{"compound": "La1 O4 Ta1", "space_group": "#36", "system": "+1.2% shear deformation between [100] and [010]", "method": "DFT-PBE", "remark": "doubtful", "directionally averaged hole effective mass (harmonic mean) [m_0]": 2.801}